Calculated properties

| Compound | Space group | experimental value | Method | low-frequency dielectric constant |
|---|---|---|---|---|
| Na3AlF6 | P21/c | static permittivity 8.13 (cryolite) | r²SCAN+rVV10 | 5.8 |
| PdAsP | Cc | - | r²SCAN+rVV10 | 21.7 |
| BaB2Se6 | Cmce | - | r²SCAN+rVV10 | 13.2 |
| marcasite-type RuTe2 | Pnnm | - | DFT (r2SCAN) | 24.0 |